Computed values

| Compound | Space group | Case | Method | Remark | Result |
|---|---|---|---|---|---|
| Sc3InS6 | R3 | - | r2SCAN+rVV10+SOC | - | m_e* 0.75 m0 |
| Ni2PdPtSi2 | #99 | uniaxial [001] strain of -0.8% | HSE06 | - | cell volume per atom 12 A^3/atom |
| CsNa2RbSeTe | #99 | - | r2SCAN | - | ε_∞ (isotropic average) 3.784; directionally averaged long-wavelength refractive index 1.945; birefringence Δn (n_e − n_o) -0.007 |
| ReTa2W2 | #107 | - | r2SCAN+SOC | - | DOS within ~0.2 eV of E_F 0.337 states/eV per atom |
| α-quartz SiO2 | P3221 | +1% biaxial strain in the (0001) plane | SCAN+rVV10 | - | strain-induced change in total energy 0.382 meV per atom; average in-plane normal stress (+ tensile, − compressive) 0.841 GPa |
| YCdCu | I4mm | on the lattice of YAgCu | r2SCAN | - | basal-plane ρλ 14.12 10⁻¹⁶ Ω m²; ρλ product along [001] 19.43 10⁻¹⁶ Ω m² |
| CuNbRu2 | #123 | - | PET-OMat-S (machine-learned potential) | - | ΔE_f -0.1 eV atom⁻¹ |
| SrNi2As2 | I4/mmm | - | SevenNet-0 (machine-learned potential) | - | ΔE_f -0.7 eV atom⁻¹ |
| ordered ZnSe0.75Te0.25 | #156 | - | PET-MAD-S 1.6 (machine-learned potential) | - | bulk elastic modulus 56 GPa |
| AuBSe2 | #122 | - | MACE-MPA-0 (machine-learned potential) | - | cell volume per atom 20 A^3/atom |
| TaRuRhCu | Pmmm | - | MACE-MPA-0 (machine-learned potential) | without LO-TO splitting | highest optical phonon frequency at Γ 228 cm⁻¹ |
| Cd2Ga2Sr | #139 | - | r2SCAN | - | phonon-limited basal-plane resistivity at room temperature 14.66 uOhm cm; ρ_ph(300 K) along c 8.529 uOhm cm; electron-phonon coupling strength λ 0.341; electronic mean free path at room temperature 12.78 nm |
| Sc5Au | C2/m | - | PET-MAD-S 1.6 (machine-learned potential) | - | ΔE_f -0.3 eV atom⁻¹ |
| Al2Se5 | #87 | - | r2SCAN | - | m_e* 0.65 m0 |
| GaLiSSe | #24 | - | SevenNet-0 (machine-learned potential) | - | cell volume per atom 22 A^3/atom |
| KSrAs | F-43m | - | MS2 | - | m_e* 0.22 m0 |
| AgGa3La2 | #156 | at 1.5 gigapascals | HSE06 | - | DOS within ~0.2 eV of E_F 0.153 states/eV per atom |
| GaInN4Sc2 | #160 | - | HSE06 | - | calculated lowest direct band-gap energy E_dir 2.354 eV |
| Cs2Pt3Se4 | #69 | - | r2SCAN | - | cell volume per atom 30 A^3/atom |
| HfTe2 | #186 | cell parameters taken from TiTe2 | r2SCAN+rVV10 | - | calculated VBM–CBM gap 0.0 eV |
| AgAl3Ti | #156 | - | EAM (force field) | - | cell volume per atom 20 A^3/atom |
| O3ReZn | #148 | cell parameters taken from ZnMnO3 | HSE06 | - | calculated lowest direct band-gap energy E_dir 0.475 eV |
| CCaNZn | #129 | - | LDA | doubtful: it includes the strain energy of another functional's geometry | ΔE_f -0.4 eV atom⁻¹ |
| AcAlLi2SSe2Te | #1 | - | HSE06 | - | calculated VBM–CBM gap 2.8 eV |